formula & case & method & remark & energy relative to adsorbed Si [eV] \\
\hline
subsurface interstitial Si under the Al-terminated γ-TiAl(110) surface & indices of the four-atom cell, 1.5 Si atoms/nm², most stable site up to 2.15 Å deep & BEEF-vdW on rescaled rev-vdW-DF2 geometries & the same calculation in rev-vdW-DF2 missed its lab check on pure metals; a whole plane shifted sideways, so it may depend on the slab's size; metastable, as a structure with a displaced host atom lies over 1 eV lower; reference state: metastable, as a structure with a displaced host atom lies lower & 1.95 \\